First-principles data

DFT (PBEsol) predicts that S on a lattice site in Ge-I (charge state +2) (remark: from a small supercell, whose images affect the defect strongly; the host's gap nearly or wholly closes in this functional; the force constants are rough; sensitive to a small gap between the defect's levels) has a S self-force constant (same in all directions) of 4.9 eV/Å².